Q: What does DD-PBE0 on r2SCAN geometries give for Ag interstitial in a-AlN (net charge 0, mean of the cells) (remark: not checked against measurements; a learned potential made the glass; charge or spin leaves the guest in some cells; may be too low, as a lower state was found; a lower path may be missing)?
A: The Em (10 Å, from lowest-energy site) is 2.83 eV.

Q: What does HSE06 on r2SCAN geometries give for Co interstitial in a-Ge2As3Se5 (net charge 0, mean of the cells) (remark: not checked against measurements; a learned potential made the glass; the guest binds to a flaw of the glass in some cells; charge or spin leaves the guest in some cells; an electronic state is unsure; a lower path may be missing)?
A: The Em (10 Å, from lowest-energy site) is 1.05 eV.

Q: What does r2SCAN+rVV10 on r2SCAN geometries give for an added aluminum atom in borosilicate glass with B:Si = 4:15 (net charge +1, mean of the cells) (remark: not checked against measurements; the glass is a bond-switching model)?
A: The Em (10 Å, from lowest-energy site) is 2.37 eV.

Task: estimate the r2SCAN+rVV10 on r2SCAN geometries result for Mo interstitial in hydrogenated amorphous silicon nitride (a-SiN:H, 20 at.% H) (net charge 0, mean of the cells) (remark: not checked against measurements; the glass is a bond-switching model; a lower path may be missing; the glass settles at the lowest site, which raises the barrier; may be too low, as a lower state was found).
Answer: Em (10 Å, from lowest-energy site) 3.35 eV

Q: What does DD-PBE0 on r2SCAN geometries give for a single Ag impurity in organosilicate low-k glass (SiCOH) with one methyl group for each three Si (net charge +1, mean of the cells) (remark: not checked against measurements; the glass is a bond-switching model)?
A: The Em (10 Å, from lowest-energy site) is 0.48 eV.

Q: What does r2SCAN+rVV10 on r2SCAN geometries give for an extra In atom in amorphous La2Si2O7 (charge +1, mean over cells) (remark: not checked against measurements; a learned potential made the glass; a lower path may be missing)?
A: The Em (10 Å, from lowest-energy site) is 2.60 eV.

Q: What does DD-PBE0 on r2SCAN geometries give for La interstitial in hydrogenated amorphous silicon nitride (a-SiN:H, 20 at.% H) (net charge +1, mean of the cells) (remark: not checked against measurements; the glass is a bond-switching model; a lower path may be missing; the guest binds to a flaw of the glass in some cells)?
A: The Em (10 Å, from lowest-energy site) is 4.62 eV.

Q: What does DD-PBE0 on r2SCAN geometries give for an extra Tl atom in amorphous Al2O3 (charge +1, mean over cells) (remark: not checked against measurements; a learned potential made the glass; a lower path may be missing; the glass settles at the lowest site, which raises the barrier)?
A: The Em (10 Å, from lowest-energy site) is 4.58 eV.

Task: estimate the PBEsol on r2SCAN geometries result for low-density a-SiO2 with one extra Ga atom (net charge +1, mean of the cells) (remark: not checked against measurements; the glass is a bond-switching model).
Answer: Em (10 Å, from lowest-energy site) 0.40 eV

Q: What does r²SCAN give for Ca interstitial in a-Ta3N5 (net charge +2, mean of the cells) (remark: not checked against measurements; a learned potential made the glass; a lower path may be missing)?
A: The Em (10 Å, from lowest-energy site) is 5.11 eV.

Task: estimate the r²SCAN result for Ni interstitial in a-Zn2SiO4 (net charge +2, mean of the cells) (remark: not checked against measurements; a learned potential made the glass).
Answer: Em (10 Å, from lowest-energy site) 2.42 eV

Task: estimate the HSE06 on r2SCAN geometries result for Ir interstitial in a-GeO2 (net charge 0, mean of the cells) (remark: not checked against measurements; a learned potential made the glass).
Answer: Em (10 Å, from lowest-energy site) 2.15 eV